First-principles data

| Formula | System | Method | Remark | Intrinsic-atomic-orbital (IAO) charge of O (ground state) [e] |
|---|---|---|---|---|
| film of Hf₀.₅Zr₀.₅O₂ on SiO₂-covered Si(001) | O atom (bonded to 2 Si at 1.62 to 1.69 Å with an angle of 158°; 2.4 Å from the defect's centre; 2.2 Å into the amorphous SiO2 from the SiO2/Hf0.5Zr0.5O2 interface nearest the channel's lower face) at an O vacancy (charge 0; 0.1 Å into the amorphous Hf0.5Zr0.5O2 from the SiO2/Hf0.5Zr0.5O2 interface nearest the channel's lower face) in a stack | HSE | one small model of the interface | -0.91 |